Simulation summary

r²SCAN+D3(BJ)-ATM run on Ga3AlP3As (Pmm2), neutral Al vacancy (next to 2 As and 2 P), 32-atom cell, from the pure elements finished: energy of formation = 4.80 eV
hybrid DFT (HSE06) run on orthorhombic Fe₅Pt₂Ni (Pbam, #55), neutral Fe vacancy defect (site 3 of 3), 32 atoms per supercell, pure elements as reference (remark: doubtful: it includes the strain energy of another functional's geometry) finished: energy of formation = 1.70 eV
rSCAN run on cubic Li₂RhGa (F4̄3m, #216), neutral Rh-on-Ga antisite, 32 atoms per supercell, pure elements as reference (remark: doubtful: it includes the strain energy of another functional's geometry) finished: energy of formation = 1.74 eV
PET-OMat-S (machine-learned potential) run on monoclinic Sc₄GeS₂ (P2₁/m, #11), neutral Ge vacancy defect, 28 atoms per supercell, pure elements as reference finished: energy of formation = 2.73 eV
hybrid DFT (HSE06) run on Ba2SrPbSe4 (P2/m), neutral Pb-on-Se antisite (next to 3 Ba, 2 Pb and 1 Sr), 32-atom cell, from the pure elements finished: energy of formation = 4.31 eV
DFT (PBEsol) run on TiV3In2C2 (P3m1), neutral V vacancy (site 1 of 3), 32-atom cell, from the pure elements finished: energy of formation = 3.39 eV
DFT (r2SCAN) run on orthorhombic cadmium oxide (Pmmn, #59), neutral Cd vacancy defect (site 1 of 2), 24-atom host supercell, Cd-rich regime finished: energy of formation = 5.58 eV
rev-vdW-DF2 run on monoclinic Hf₃Zr₃Ti₂N₈ (Cm, #8), neutral N vacancy defect (next to 4 Hf, 1 Ti and 1 Zr), 48 atoms per supercell, pure elements as reference (remark: doubtful: it includes the strain energy of another functional's geometry) finished: energy of formation = 3.93 eV
DFT (PBEsol) run on rhombohedral Cd₂InSbO₆ (R3, #146), neutral O self-interstitial, 30 atoms per supercell, pure elements as reference finished: energy of formation = 1.58 eV
DFT (PBEsol) run on monoclinic Au₄In₃Sn₃Sb₂ (Cm, #8), neutral Sn-on-Au antisite (next to 5 In and 3 Sb), 36 atoms per supercell, pure elements as reference finished: energy of formation = 1.12 eV
r²SCAN+D3(BJ) run on In2PSb (P3m1), neutral In-on-P antisite (site 2 of 3), 36-atom cell, from the pure elements (remark: doubtful: it includes the strain energy of another functional's geometry) finished: energy of formation = 1.84 eV
r²SCAN+SOC run on Pd6Ag5Sn (P2/m), neutral Sn-on-Ag antisite (next to 2 Ag, 8 Pd and 2 Sn), 24-atom cell, from the pure elements (remark: doubtful: it includes the strain energy of another functional's geometry) finished: energy of formation = -0.98 eV
DFT (r2SCAN) run on TiV₂Se₆, neutral Ti-on-vanadium antisite in a sheet, 27 atoms per supercell, pure elements as reference finished: energy of formation = -1.31 eV
DFT (LDA) run on r-BN (R3m), neutral H interstitial, 64-atom cell, B-rich (remark: doubtful: it includes the strain energy of another functional's geometry) finished: energy of formation = 2.79 eV
r²SCAN+SOC run on monoclinic SrAg₈Ga₄ (C2/m, #12), neutral Ga vacancy defect, 26 atoms per supercell, pure elements as reference (remark: doubtful: it includes the strain energy of another functional's geometry) finished: energy of formation = 0.78 eV
DFT (LDA) run on orthorhombic GaAl₅As₆ (Pmm2, #25), neutral Ga-on-Al antisite (site 3 of 3), 24 atoms per supercell, pure elements as reference (remark: doubtful: it includes the strain energy of another functional's geometry) finished: energy of formation = 0.33 eV
MACE-MPA-0 (machine-learned potential) run on MgAg5Zn (P4/mmm), neutral Ag-on-Mg antisite, 28-atom cell, from the pure elements finished: energy of formation = 0.65 eV
DFT (r2SCAN) run on orthorhombic TaNb₂WP₄ (Pmm2, #25), neutral N interstitial defect, 32 atoms per supercell, pure elements as reference finished: energy of formation = 1.65 eV
PET-MAD-S 1.6 (machine-learned potential) run on triclinic AgCu₁₉ (P1̄, #2), neutral Cu vacancy defect (site 3 of 10), 40-atom host supercell, Ag-rich regime finished: energy of formation = 1.27 eV
r²SCAN+D3(BJ) run on TiNb12Al3 (Pmmm), neutral Al-on-Nb antisite (site 4 of 5), 32-atom cell, from the pure elements finished: energy of formation = -0.13 eV
PET-OMat-S (machine-learned potential) run on tetragonal Co₅Ni₄ (I4/mmm, #139), neutral Co vacancy defect (next to 6 Co and 6 Ni), 27-atom host supercell, Co-rich regime finished: energy of formation = 1.71 eV
PET-OMat-S (machine-learned potential) run on cubic NbWMn₄ (F4̄3m, #216), neutral Nb-on-W antisite, 24 atoms per supercell, pure elements as reference finished: energy of formation = -0.22 eV
MACE-MPA-0 (machine-learned potential) run on orthorhombic Ti₂PtPd (Cmmm, #65), neutral O interstitial defect, 32 atoms per supercell, pure elements as reference finished: energy of formation = -3.37 eV
PET-OMat-S (machine-learned potential) run on tetragonal ScPdAuAg (I4̄m2, #119), neutral H interstitial defect, 32 atoms per supercell, pure elements as reference finished: energy of formation = 0.26 eV